Computed values

With optB88-vdW, we obtain for Zr substituting for V (15-fold site) in V6Cr7 (R-3m) (1 in 24) a DOS near EF (about ±0.4 eV) of 1.145 states/eV per atom.
Calculations on a sodium substitutional on zirconium (17-fold site) in Zr5CSb3 (P63/mcm, No. 193) (1 in every 20 substituted) with DFT (PBEsol) yield a DOS near EF (about ±0.4 eV) of 0.481 states/eV per atom.
With r2SCAN meta-GGA, we obtain for a neutral molybdenum monovacancy (next to 2 Cr, 8 Ir and 2 Mo) in Mo2CrIr5 (Amm2, No. 38) (supercell size: 32 atoms) a DOS near EF (about ±0.4 eV) of 0.725 states/eV per atom.
With DFT-LDA, we obtain for a neutral hafnium self-interstitial in TiHf2NbO8 (P1, No. 1) (supercell size: 36 atoms) a DOS near EF (about ±0.4 eV) of 0.362 states/eV per atom, a net spin magnetization integrated over the cell of 0.042 μB and a highest spin moment of any atom of 0.019 μB.
With HISS, we obtain for a neutral silver-on-lanthanum antisite in La2Ni3AgSi4 (P-4m2, No. 115) (supercell size: 30 atoms) a DOS near EF (about ±0.4 eV) of 0.342 states/eV per atom.
With HSE06 hybrid DFT, we obtain for Sc3CoIn2 (P4/mmm, No. 123) a DOS near EF (about ±0.4 eV) of 0.297 states/eV per atom, a spin polarization near the Fermi level of 11.12 % and a highest spin moment of any atom of 1.793 μB.
Calculations on a platinum substitutional on iridium in IrAg2Zn5 (C2/m, No. 12) (1 in every 4 substituted) with DFT (PBEsol) yield a DOS near EF (about ±0.4 eV) of 0.287 states/eV per atom.
With vdW-DF-cx, we obtain for Ru substituting for Fe in FeCo5 (P-62m) (1 in 6) a DOS near EF (about ±0.4 eV) of 1.297 states/eV per atom, a spin polarization near the Fermi level of -33.38 % and a highest spin moment of any atom of 2.498 μB.